Computed values

monoclinic HfO2(001) on amorphous SiO2, Hf atom (bonded to 6 O at 1.90 to 2.64 Å; 2.5 Å from the defect's centre; 0.8 Å into the monoclinic HfO2 from the interface) at an O vacancy (charge +1; spin moment 1 μB; 2.6 Å into the monoclinic HfO2 from the interface) in a stack / PBEsol ΔSCF on HSE06 geometries (remark: atoms' shifts narrowly missed their lab check; one small model of the interface; the mean of any spin-split line; includes a move of the unpaired electrons, which photoemission may not show; the frozen core made Hf's shifts 21% too large in test molecules) / Hf 4f CLS vs. the average BE in the defect-free m-HfO₂ interior: -0.08 eV
BP (space group F-43m), 90° Shockley partial, Burgers vector 1/6⟨112⟩, line along ⟨110⟩, glide plane (111), core structure: glide set, with the double-period reconstruction, dipole array with cores 16 Å apart / DFT (r2SCAN) (remark: not checked against measurements) / dislocation core energy per unit length (core radius r_c = b), average of the B and P cores: 0.336 eV/Å / average line energy of the B- and P-terminated dislocation cores, sum of core, elastic strain and fault terms: 1.072 eV/Å / prelogarithmic factor Kb²/4π: 0.336 eV/Å / ΔV/L, averaged over the B and P cores: 1.0 Å³/Å